At the DFT (PBEsol) level, SnGeTe2 in R-3m shows a volume of 28.2 Å³/atom.
At the SevenNet-l3i5 (machine-learned potential) level, orthorhombic FeCoB₂ in #31 shows a volume of 7.9 Å³/atom.